Task: estimate the GGA-PBEsol result for tetragonal YCo2B2 (I4/mmm, tetragonal) (remark: not checked against measurements).
Answer: electron-phonon mass enhancement parameter λ 0.216, a-axis transport EPC constant 0.217, transport electron-phonon coupling constant λtr along c 0.242 and logarithmic mean phonon energy, ω_log 31.2 meV

Q: What does one-shot HSE06 on r²SCAN+rVV10 orbitals and geometries give for an unsupported 8-cation-layer (110) slab cleaved from ferroelectric o-Hf0.5Zr0.5O2 (Pca21) (polar axis c, Hf and Zr in alternate planes, with 1 HF taken up on each face per 37 Å² cell) (remark: this method missed its lab check; sensitive to the arrangement of H; the k-mesh can miss a band edge)?
A: The ionization energy from the bulk VBM averaged over both surfaces is 8.35 eV.

Q: What does B3LYP-D4/C-PCM give for the first TS in the Si-O bond-breaking reaction of H2PO4⁻(aq) with the SiO2 model cluster Si(OH)F2-OSiH3 (3 further explicit waters, etchant at 1 mol/L, associative path; at this point: Si-O forms)?
A: The Si-O bond distance (bond to the leaving group) is 1.620 Å, the magnitude of the imaginary vibrational frequency is 149 cm^-1, the r(Si–O, forming) is 2.293 Å and the entering group–reaction centre–leaving group angle is 82 °.

Q: What does r²SCAN+rVV10 give for bis(cyclopentadienyl)ruthenium adsorbed on a full inhibitor layer of trimethoxy(propyl)silane (bound by Si(nPr)(OMe)3 + H* → SiC5H13O2* + CH4O; 2.8 per nm²), less one molecule per cell, on amorphous SiO2 with 4.1 OH per nm² (1.45 nm² cell) (remark: one patch of a glass that a learned potential made; the slab has a lower form)?
A: The d(H_ads–O_surf), shortest is 2.45 Å, the z(Ru, precursor) − z(top heavy atom, undisturbed layer) is -0.5 Å and the net Bader charge on the adsorbed molecule is 0.01 e.

Q: What does r²SCAN give for the Σ11 (332)[1-10] symmetric tilt grain boundary in rock-salt TaC (remark: a lower structure may exist)?
A: The min. C-C interatomic distance, d_min is 1.42 Å, the smallest distance between an carbon atom and any tantalum atom is 2.10 Å and the min. Ta-Ta interatomic distance, d_min is 2.72 Å.

Q: What does optB88-vdW//rev-vdW-DF2 give for the reaction CH3N(CH3)CH2C(CH3)O* → CH3CCH2N(CH3)CH3* + O* on Al/Ni-terminated NiAl(110) (remark: not checked against measurements)?
A: The ΔE of reaction with adsorbates at infinite separation is -0.25 eV.

Task: estimate the LAK + Landauer transport result for the Σ21 (111) twist grain boundary in fcc Al (remark: the same calculation in r2SCAN missed its lab check).
Answer: resistance–area product (RA) 0.289 fΩ m², average reflection probability R 28.3 % and G/A (Landauer) 0.9823 ×10¹⁵ S/m²

Task: estimate the r²SCAN + Boltzmann transport with electron-phonon scattering result for Rh (remark: this method missed its lab check on Hall coefficients for a constant mean free path).
Answer: low-field ordinary Hall constant at 295 K (positive if hole-like) 0.771 ×10⁻¹⁰ m³/C and phonon-limited Hall mobility μH at 295 K 17 cm²/(V s)